formula, symmetry, method, remark, result
Ag3F8, C2/m, r²SCAN, the magnetic order is undecided, net magnetic moment 0.00 μB/atom
Ag3Hf2F14, C2/m, PBE, -, formation energy -2.49 eV/atom
Y2Co12Ni5, C2/m, r²SCAN, -, density 8.24 g/cm³; energy above competing phases 24 meV/atom; cohesive energy 4.75 eV/atom; states at Fermi level 0.69 per eV per atom
Co3Rh, P6_3/mmc, r²SCAN, -, density 9.97 g/cm³; energy above competing phases 11 meV/atom; cohesive energy 4.90 eV/atom; states at Fermi level 0.71 per eV per atom